When interstitial H in loosely packed, low-density amorphous InGaZnO4 (5.24 g/cm³) (168-atom sample no. 3) is calculated with r²SCAN + transition-state theory (remark: a learned potential made the glass; the activation energy is too high, to judge by measurements), the log10 of the defect's diffusivity in cm²/s (charge +1, at 100 °C) is -16.2, the log10 of the defect's diffusivity in cm²/s (charge +1, at 200 °C) is -13.5, the log10 of the defect's diffusivity in cm²/s (charge +1, at 300 °C) is -11.7 and the log10 of the defect's diffusivity in cm²/s (charge +1, at 400 °C) is -10.4. We ran HSE06 on oxygen vacancy near the a-Al2O3/a-InGa3Zn2O8 interface (0.4 Å into the amorphous Al2O3 from interface 2, at a site bonded to 2 Al + 1 Ga + 1 In, Fermi level at the VBM of amorphous InGa3Zn2O8, against O2 molecules) (remark: one site in one model; not checked against measurements) and found that its formation energy (charge +1) is 2.67 eV. When tetragonal Ir2ZnB2 (#139) (r2SCAN structure) is calculated with HSE06 + Boltzmann transport with a constant relaxation time (remark: the same calculation in r2SCAN missed its lab check on Hall coefficients for a constant mean free path; so anisotropic that a polycrystal's value can lie far from the mean), the ordinary weak-field Hall coefficient at 295 K (negative if electron-like) (field along a) is 51.3 ×10⁻¹⁰ m³/C, the ordinary weak-field Hall coefficient at 295 K (negative if electron-like) (field along c) is -2.21 ×10⁻¹⁰ m³/C and the ordinary weak-field Hall coefficient at 295 K (negative if electron-like) (averaged over directions) is 33.5 ×10⁻¹⁰ m³/C. We ran r²SCAN-D4//ωB97X-D3(BJ) on the gas-phase ligand-exchange reaction PtF6 + AlCl3 → PtClF5 + AlCl2F (remark: not checked against measurements; strong spin-orbit coupling is left out) and found that its activation enthalpy at 298 K (from separated reactants, triplet path) is -89.0 kJ/mol. When acetylacetone (enol) adsorbed on β-Si3N4(0001) with 6.0 OH and 6.0 NH per nm² (1.50 nm² cell) is calculated with transition-state theory on optB88-vdW//r²SCAN+rVV10 (remark: not checked against measurements; the slab has a lower form), the Arrhenius activation energy of molecular desorption (250 °C) is 0.77 eV, the log10 of the rate constant of molecular desorption in s⁻¹ (150 °C) is 7.9, the log10 of the rate constant of molecular desorption in s⁻¹ (250 °C) is 9.7, the log10 of the rate constant of molecular desorption in s⁻¹ (350 °C) is 10.9 and the log10 of the rate constant of molecular desorption in s⁻¹ (450 °C) is 11.7. We ran r²SCAN on a Zn atom (bonded to 4 O; to 5 O without the defect; 3.89 Å from the defect) at an O vacancy holding one H (charge +1; as H on metal; the missing O was bonded to 1 In and 2 Zn; nearest metals Zn at 2.0 Å, Zn at 2.2 Å, In at 2.5 Å, Zn at 3.0 Å and In at 3.1 Å) in amorphous phase of In-Ga-Zn-O with 2:1:3 cation stoichiometry (remark: such values missed their lab check; a learned potential made the glass) and found that its quadrupole coupling C_Q of ⁶⁷Zn is -17.2 MHz and its field-gradient asymmetry η is 0.37. We ran HSE06 on r²SCAN geometries on an In atom (with a share of the trapped electrons; neighbours O at 2.23, 2.23, 2.23 and 2.25 Å; nearest metal Zn at 2.68 Å; 2.15 Å from the defect) at an O vacancy holding one H (charge -1; as H on metal; the missing O was bonded to 2 In and 2 Zn; nearest metals Zn at 1.5 Å, In at 2.1 Å, In at 2.2 Å, Zn at 2.4 Å and In at 3.4 Å) in amorphous phase of In-Ga-Zn-O with 2:1:1 cation stoichiometry (remark: such values missed their lab check, which had only other elements; a learned potential made the glass; it may ionize in a larger cell; metals trap two of the electrons, and in HSE06 such forms are almost never as stable as charge +1) and found that its quadrupole coupling C_Q of ¹¹⁵In is 342 MHz and its field-gradient asymmetry η is 0.74. We ran LC-ωPBE-D3(BJ)/SMD//B3LYP-D4 on the aqueous cleavage of the Si-O bond of Si(CH3)3-OSiH3 (a cluster model of a low-k organosilicate) by HF with acetic acid (3 further explicit waters, etchant at 1 mol/L, its parts already together, direct path with no adduct) (remark: this method missed its lab check) and found that its Gibbs energy barrier at 25 °C (largest rise from the reactants or any minimum reached first) is 94.5 kJ/mol and its log10 of the Eyring rate per bond in s⁻¹ (25 °C, 1 mol/L of preassociated etchant) is -3.8. When bis(cyclopentadienyl)dimethylhafnium adsorbed on a full inhibitor layer of butanethiol (bound by BuSH + OH* → C4H9S* + H2O; 3.3 per nm²), less one molecule per cell, on amorphous HfO2 surface with an OH density of 6.7 nm⁻² (1.19 nm² cell, gas at 10 Pa) is calculated with transition-state theory on HSE06-D3(BJ)//r²SCAN+rVV10 (remark: not checked against measurements; one patch of a glass that a learned potential made; with estimated vibrations), the log10 of the equilibrium fractional coverage by the intact molecule, ignoring reactions (250 °C) is -6.0. We ran ωB97M-V//ωB97X-D3(BJ) on gaseous ZrCl3Br (name: bromotrichlorozirconium) and found that its change in the cation's energy on relaxing from the neutral's geometry is -0.56 eV and its change in the anion's energy on relaxing from the neutral's geometry is -0.53 eV. We ran r²SCAN on r²SCAN+rVV10 geometries on N in place of O at the 180° domain wall on (010) in polar orthorhombic (Pca21) Hf0.5Zr0.5O2 (with the tetragonal pattern reversed and the polar layers in register, which is locally Pbca, cations ordered in planes that alternate along c, charge -1, defect at (0.25, 0.25, 0.25) of the non-polar parent's cell, 4-fold O site, one defect per 53 Å² of wall, wall moving with oxygen crossing the cation plane) (remark: not checked against measurements; uncorrected for its images' field, which can attract the wall) and found that its barrier for the wall to step through the defect (easier direction) is 0.793 eV, its barrier for the wall to step through the defect (harder direction) is 0.796 eV, its highest overall climb for the wall to pass the defect (easier direction) is 0.864 eV and its highest overall climb for the wall to pass the defect (harder direction) is 0.875 eV. When the gas-phase dissociative ionization e⁻ + AlCl2(NEt2) → AlCl(NEt2) + Cl⁺ + 2 e⁻ is calculated with ωB97M-V//ωB97X-D3(BJ) (remark: not checked against measurements), the thermochemical threshold energy at 0 K is 18.19 eV. When the N-N pair (NO–NO) in bixbyite In2O3 (in its lowest form at each charge) is calculated with HSE06 (remark: the supercell may bias an open shell's anisotropy; not checked against measurements), the lowest principal value of the elastic dipole (positive if it expands the crystal) (charge +1, Fermi level at the valence band top) is -1.7 eV, the middle principal value of the elastic dipole (positive if it expands the crystal) (charge +1, Fermi level at the valence band top) is 5.2 eV and the highest principal value of the elastic dipole (positive if it expands the crystal) (charge +1, Fermi level at the valence band top) is 9.1 eV. We ran LAK on r²SCAN geometries on an O atom (bonded to 2 In and 1 Zn; 3.84 Å from the defect) at an O vacancy (charge 0; the missing O was bonded to 3 In; nearest metals In at 1.4 Å, In at 2.1 Å, In at 2.4 Å, In at 3.3 Å and In at 3.3 Å) in amorphous InZnO_x (In/Zn = 2/1) (remark: such values missed their lab check; a learned potential made the glass) and found that its quadrupole coupling C_Q of ¹⁷O is 4.38 MHz. We ran r²SCAN with HSE06 band edges on an interstitial Cu atom (Cu_i) in monoclinic B4C (#8) (remark: a lower state may be missing; a further charge may be stable) and found that its highest stable charge is 1 e and its lowest stable charge is -1 e. When Al(N(CH3)2)2Br* decomposition to Al(N(CH3)2)2* + Br* on the Al termination of Al3Ta(110) is calculated with harmonic transition-state theory on optB88-vdW//rev-vdW-DF2 (remark: the same calculation in rev-vdW-DF2 missed its lab check on barriers), the log10 of the forward rate constant in s⁻¹ (200 °C) is 7.5, the log10 of the forward rate constant in s⁻¹ (300 °C) is 8.5, the log10 of the forward rate constant in s⁻¹ (400 °C) is 9.1, the log10 of the backward rate constant in s⁻¹ (300 °C, per site at unit coverages) is 12.4 and the log10 of the reaction probability per collision from the gas (300 °C) is 0.0. When the gas-phase dissociative electron attachment e⁻ + ZnH(NEtMe) → ZnH + NEtMe⁻ is calculated with ωB97M-V//ωB97X-D3(BJ) (remark: not checked against measurements), the thermochemical threshold energy at 0 K is 2.41 eV. We ran r²SCAN-D4//ωB97X-D3(BJ) on the gas-phase oxidative addition WCp2 + H2O → WHCp2(OH) (remark: the same calculation in ωB97M-V missed its lab check on transition metals' reaction enthalpies; strong spin-orbit coupling is left out) and found that its reaction enthalpy at 298 K is -151.0 kJ/mol. We ran ωB97X-D3(BJ) on gaseous Cu(CNMe)⁺ (singlet, cation of: (methyl isocyanide)copper) and found that its Cu-C distance (center to ligand) is 1.898 Å. When an O atom (bonded to H and C) of intact adsorbed ethylene glycol on clean Cu(111) surface (coverage 1.14 per nm²) is calculated with PBEsol ΔSCF on r²SCAN+rVV10 geometries (remark: not checked against measurements), the core-level O 1s binding-energy shift (relative to O bonded to H and C in gaseous glycol, 1.43 Å from its heavy neighbour, after adding the adsorbate-free surface's work function) is -1.82 eV. We ran r²SCAN ΔSCF on r²SCAN+rVV10 geometries on a Si atom (bonded to 3 C and Cl) of intact adsorbed SiMe3Cl on clean TiN(100) (coverage 0.86 per nm²) (remark: its lab check passed, but had no case like this; at best metastable, as a reacted form is lower; the hole is probably overscreened in this small cell) and found that its core-level Si 2p3/2 binding energy (from the Fermi level, calibrated to one measured line) is 102.70 eV. When H2* → 2 H* on EtCp-precovered Rh(111) (2.5 EtCp/nm²) (1.57 nm² cell) is calculated with RPBE//rev-vdW-DF2, the reverse activation barrier from the separately adsorbed products is 0.74 eV and the energy of the transition state relative to the gas-phase reactant is 0.31 eV. We ran HSE06-D3(BJ)//r²SCAN+rVV10 on the reaction O-H* + AlCl3 → O-AlCl2* + HCl (first ligand exchange) on Ge(100)-(2×1), OH + H on every dimer, non-alternating (all OH on the same side of the dimer row) (1.28 nm² cell) (remark: r2SCAN+rVV10 missed its lab check on barriers) and found that its activation barrier (from the adsorbed state) is 0.95 eV, its transition-state energy (relative to the separated reactants) is -1.48 eV, its reverse barrier (from an intermediate) is 0.20 eV and its overall barrier (largest rise from any state to a later one, desorption included) is 1.14 eV. When a Cu dopant on a Mg site (CuMg) in periclase (MgO) is calculated with DD-RSH-CAM (remark: the carriers may be the host's own; a charge may not be stable; this method missed its lab check), the highest stable charge is 2 e.